* adsorbed CH2CHCHCH2 on Ru(0001): r2SCAN+rVV10//rev-vdW-DF2 (remark: the same calculation in rev-vdW-DF2 missed its lab check on binding energies) adsorption free energy in the harmonic approximation at 200 °C and 10 Pa -1.60 eV, adsorption free energy in the harmonic approximation at 300 °C and 10 Pa -1.32 eV, adsorption free energy in the harmonic approximation at 400 °C and 10 Pa -1.04 eV
* otherwise clean (110)-oriented GaAs surface, reaction Ga(CH3)2* → GaCH3* + CH3* (decomposition of an adsorbed fragment; the group's CH3 moves to a surface Ga atom that is bonded to its site, and its Ga atom bonds to a surface As atom that is two bonds from its site) at two bonded surface atoms (Ga-CH3 and As-Ga(CH3)2), A = 1.35 nm² per surface cell: ωB97M-V//r2SCAN+rVV10 (remark: r2SCAN+rVV10 missed its lab check on barriers; a lower path may exist) activation energy Ea 0.85 eV, reverse barrier 0.44 eV